Relaxed structures from a DFT study of interstitial Cr in GaAlSb2 (P-4m2)

They can include metastable forms and reference structures, such as a clean host or a free molecule. Learned potentials proposed many of the starting structures, and made any amorphous part.

A periodic cell (Al12CrGa12Sb24, charge +3, net moment 5 μB), relaxed in DD-RSH-CAM:
49
Lattice="-4.3383 -8.6766 -6.1288 4.3383 -8.6766 6.1288 -8.6766 4.3383 6.1288" pbc="T T T"
Cr -4.388 -8.675 -3.15
Al -6.497 -6.489 -3.068
Sb -2.208 -4.345 -1.551
Sb -2.202 -13.014 -1.542
Sb -2.113 -8.679 -1.455
Sb -6.497 -4.337 -1.508
Sb -6.584 -8.674 -1.429
Ga -4.333 -13.023 0.012
Ga -4.337 -8.681 0.049
Ga -8.67 -4.335 -0.018
Ga -4.336 -4.332 0.005
Sb -0.002 -15.063 1.453
Sb -0.002 -2.289 1.456
Sb -8.675 -2.181 1.541
Sb -4.323 -2.161 1.546
Sb -4.332 -10.864 1.564
Sb 0.001 -10.849 1.574
Sb -8.677 -6.482 1.557
Sb -4.33 -6.493 1.553
Sb -0.002 -6.512 1.575
Al -10.856 -6.512 3.045
Al -10.849 -2.172 3.035
Al -6.497 -2.184 3.037
Al -6.506 -10.852 3.057
Al -2.172 -10.845 3.075
Al -6.497 -6.509 3.05
Al -2.177 -6.506 3.077
Al -2.16 -2.183 3.062
Sb -6.501 -13.013 4.61
Sb -6.468 -8.677 4.582
Sb -2.169 -8.678 4.617
Sb 2.153 -8.683 4.605
Sb -6.483 -4.341 4.588
Sb -2.153 -4.339 4.62
Sb -6.504 -0.002 4.555
Ga -8.669 -8.534 5.995
Ga -8.687 -0.144 6
Ga -4.328 -8.681 6.132
Ga -0.004 -8.675 6.121
Ga -4.327 -4.347 6.109
Ga -8.575 -4.34 6.174
Ga -4.458 -0.001 6.201
Sb -4.327 -6.506 7.664
Sb 0.012 -6.517 7.683
Sb -4.334 -2.198 7.679
Al -6.48 -6.505 9.177
Al -2.166 -6.486 9.174
Al -6.491 -2.177 9.188
Ga -4.344 -4.339 12.211
